According to vdW-DF-cx, ScTiCo4Ga6 in Amm2 has a computed energy gap of 0.00 eV.